Calculated properties

According to r²SCAN, ZnInGaS4 in I-4 has a calculated band gap of 2.2 eV. Experimentally, unstrained KGaSnS4 (cubic, Pa-3) has a band gap of 2.1 eV. According to CAM-B3LYP, KGaSnS4 in I-4, #82 ((001) plane strained biaxially by -0.75%) has a calculated band gap of 6.3 eV. According to HSE, RhAg4 in I4/m, #87 has a calculated band gap of 0.0 eV. According to OFR2, Au2Ag5 in C2/m, #12 has a calculated band gap of 0.0 eV.